{"formula": "Tl3SbSe3", "sg": "No. 160", "xc": "optB86b-vdW", "signed distance to the hull of all other phases (positive above) [meV per atom]": 21}